| formula | symmetry | measured | theory | result |
|---|---|---|---|---|
| HfGe | I41/amd | - | r2SCAN meta-GGA | ρ_calc 11.49 g/cm3; E_hull (compound itself excluded from the hull) 29 meV/atom; cohesive energy of the solid 5.78 eV atom⁻¹; electronic density of states at the Fermi level N(E_F) 0.32 per eV per atom |
| WB6O12 | R-3 | - | r2SCAN meta-GGA | ρ_calc 3.62 g/cm3; cohesive energy of the solid 6.61 eV atom⁻¹ |
| CdIr5NiMgB2 | Cmmm | - | r²SCAN+U | ρ_calc 15.03 g/cm3; electronic density of states at the Fermi level N(E_F) 0.29 per eV per atom |
| CuInSnS4 | Imma | CuInSnS4 (cubic, Fd-3m): density 4.906 g/cm³ (calculated from X-ray cell) | r2SCAN meta-GGA | ρ_calc 4.85 g/cm3; E_hull (compound itself excluded from the hull) -17 meV/atom; cohesive energy of the solid 3.65 eV atom⁻¹ |
| SnPBr | P41 | - | r²SCAN+rVV10 | ρ_calc 4.30 g/cm3; E_hull (compound itself excluded from the hull) 66 meV/atom; cohesive energy of the solid 3.21 eV atom⁻¹ |
| Zn9CuNi12RbSb2 | P4mm | - | r2SCAN meta-GGA | ρ_calc 7.96 g/cm3; E_hull (compound itself excluded from the hull) 17 meV/atom; cohesive energy of the solid 3.39 eV atom⁻¹; electronic density of states at the Fermi level N(E_F) 0.29 per eV per atom |
| KTi3Mo10S26 | P-6 | - | r2SCAN meta-GGA | ρ_calc 3.30 g/cm3; E_hull (compound itself excluded from the hull) 77 meV/atom; cohesive energy of the solid 4.76 eV atom⁻¹; electronic density of states at the Fermi level N(E_F) 0.16 per eV per atom |
| Rh3Co | Pm-3m | - | r2SCAN meta-GGA | ρ_calc 11.49 g/cm3; E_hull (compound itself excluded from the hull) 35 meV/atom; cohesive energy of the solid 5.24 eV atom⁻¹; electronic density of states at the Fermi level N(E_F) 0.98 per eV per atom |